First-principles data

Formula & Symmetry & System & Functional & Remark & Energy of substitution [eV] \\
\hline
Au2P3 & C2/m & As at the P position (3-fold site), sublattice concentration 1/18 & BLYP & doubtful: it includes the strain energy of another functional's geometry & 0.1 \\
ordered Ge0.5Si2.5N4 & Pm & C at the N position (site 1 of 8), sublattice concentration 1/24 & LDA & - & 4.2 \\
Hg3SeTe2 & I-4m2 & S at the Se position, sublattice concentration 1/5 & PBEsol & - & 0.1 \\
WSiC2 & P3m1 & In at the W position (site 1 of 2), sublattice concentration 1/8 & SevenNet-l3i5 (machine-learned potential) & - & 2.5 \\
ordered PbTe0.5S0.5 & P4/mmm & Sb at the Te position, sublattice concentration 1/8 & PBEsol & - & 1.2 \\
WMoSe2S2 & P3m1 & Br at the Se position (next to 3 W), sublattice concentration 1/8 & PBE & doubtful: it includes the strain energy of another functional's geometry & 1.6 \\
Na3AgIn2 & Fd-3m & Au at the Ag position, sublattice concentration 1/4 & PET-OMAD-S (machine-learned potential) & - & -0.6 \\
ZrWC & P3m1 & Mo substituting for Zr, 1 in 9 & PBE & - & 0.8 \\